{"compound": "polar orthorhombic (Pca21) HfO2 with Y on 6.25% of the cation sites and F on 3.12% of the anion sites", "system": "stress-free, one quasi-random Hf30Y2O62F2 cell", "method": "DFT-PBEsol", "remark": "not checked against measurements", "orientationally averaged ε∞": 5.02}
{"compound": "t-HfO2:Tm (P42/nmc) with 12.5% Tm on the cation sublattice and 3.12% charge-compensating V_O on the O sublattice", "system": "stress-free, one quasi-random Hf28Tm4O62 cell", "method": "r²SCAN+rVV10", "remark": "not checked against measurements; the tetragonal cell is distorted, and is tetragonal only on average; the cell is held, and may deform if free; the atoms moved further after the cell was relaxed, which leaves some stress; nearer to cubic than to tetragonal", "orientationally averaged ε∞": 4.65}
{"compound": "tetragonal (P42/nmc) ZrO2 with Lu on 6.25% of the cation sites and compensating vacancies on 1.56% of the O sites", "system": "clamped to the polar phase's (001) plane at -2% biaxial strain, in its own lowest orientation, one quasi-random Zr30Lu2O63 cell", "method": "DFT-r2SCAN", "remark": "not checked against measurements", "orientationally averaged ε∞": 5.03}
{"compound": "HfO2:(Y,Nb) in the polar Pca2₁ phase, on 12.5% and 12.5% of cation sites respectively", "system": "stress-free, one quasi-random Hf24Y4Nb4O64 cell", "method": "DFT-HSE06", "remark": "not checked against measurements", "orientationally averaged ε∞": 4.52}
{"compound": "tetragonal polymorph of Hf0.5Zr0.5O2 (P42/nmc)", "system": "clamped to the polar phase's (101) plane at +1% biaxial strain, in its own lowest orientation, one quasi-random Hf16Zr16O64 cell", "method": "r²SCAN+rVV10", "remark": "not checked against measurements", "orientationally averaged ε∞": 4.93}
{"compound": "polar orthorhombic ZrO2 (space group 29) with cation-site Sm at 12.5% and compensating O vacancies on 3.12% of the O sublattice", "system": "stress-free, one quasi-random Zr28Sm4O62 cell", "method": "DFT-r2SCAN", "remark": "not checked against measurements; a more distorted form of the stress-free polar phase is lower", "orientationally averaged ε∞": 4.86}
{"compound": "ZrO2:Mg (6.25 cat%) in the monoclinic P21/c phase with compensating V_O on 3.12% of sites", "system": "stress-free, one quasi-random Zr30Mg2O62 cell", "method": "DFT-HSE06", "remark": "not checked against measurements", "orientationally averaged ε∞": 4.38}
{"compound": "Pca2_1 HfO2:(Al,Ge) with 12.5% Al and 6.25% Ge on the cation sublattice and 3.12% charge-compensating V_O on the O sublattice", "system": "stress-free, one quasi-random Hf26Al4Ge2O62 cell", "method": "DFT-PBEsol", "remark": "not checked against measurements; the polar phase is strongly distorted; the cell is held, and may deform if free", "orientationally averaged ε∞": 4.87}
{"compound": "monoclinic (P21/c) ZrO2 with Y on 3.12% of the cation sites and V on 3.12% of the cation sites", "system": "stress-free, one quasi-random Zr30YVO64 cell", "method": "DFT-HSE06", "remark": "not checked against measurements", "orientationally averaged ε∞": 4.55}
{"compound": "t-ZrO2:Zn (P42/nmc) with 3.12% Zn on the cation sublattice and 1.56% charge-compensating V_O on the O sublattice", "system": "clamped to the polar phase's (001) plane at 0% biaxial strain, in its own lowest orientation, one quasi-random Zr31ZnO63 cell", "method": "DFT-PBEsol", "remark": "not checked against measurements", "orientationally averaged ε∞": 5.49}
{"compound": "m-HfO2 (space group P21/c) with substitutional Sc at 3.12% of cation sites and H at 1.56% of anion sites", "system": "stress-free, one quasi-random Hf31ScO63H cell", "method": "DFT-r2SCAN", "remark": "not checked against measurements", "orientationally averaged ε∞": 4.55}
{"compound": "yttrium-doped tetragonal HfO2 (P42/nmc) with a dopant cation fraction of 12.5%, compensating oxygen vacancies at a site fraction of 3.12% and the dopants filling neighboring cation planes one by one along the polar phase's c direction", "system": "stress-free, Hf28Y4O62 cell", "method": "r²SCAN+rVV10", "remark": "not checked against measurements; the tetragonal cell is distorted, and is tetragonal only on average", "orientationally averaged ε∞": 4.61}
{"compound": "t-phase (P42/nmc) Hf0.5Zr0.5O2 with La and Ce dopants on 6.25% and 3.12% of the cation sites and compensating vacancies on 1.56% of the O sublattice", "system": "stress-free, one quasi-random Zr15Hf14La2CeO63 cell", "method": "DFT (LDA)", "remark": "not checked against measurements", "orientationally averaged ε∞": 5.46}
{"compound": "polar orthorhombic ZrO2 (space group 29) with cation-site Er at 18.8% and compensating O vacancies on 4.69% of the O sublattice", "system": "stress-free, one quasi-random Zr26Er6O61 cell", "method": "DFT-HSE06", "remark": "not checked against measurements; the polar phase is strongly distorted; a more distorted form of the stress-free polar phase is lower", "orientationally averaged ε∞": 4.47}
{"compound": "polar orthorhombic (Pca21) Hf0.5Zr0.5O2 with Al on 3.12% of the cation sites and Ta on 3.12% of the cation sites", "system": "stress-free, one quasi-random Hf15Zr15AlTaO64 cell", "method": "DFT-PBEsol", "remark": "not checked against measurements", "orientationally averaged ε∞": 5.32}
{"compound": "t-HfO2:Mg (P42/nmc) with 3.12% Mg on the cation sublattice and 1.56% charge-compensating V_O on the O sublattice", "system": "stress-free, one quasi-random Hf31MgO63 cell", "method": "r²SCAN+rVV10", "remark": "not checked against measurements; the tetragonal cell is distorted, and is tetragonal only on average; the cell is held, and may deform if free", "orientationally averaged ε∞": 4.69}